Computed values

Task: estimate the PBEsol result for the (010) surface of TiTaSi4 (titanium tantalum silicide) (P2/c) (8.6 Å film).
Answer: density of states within about 0.2 eV of the Fermi level 0.670 states/eV per atom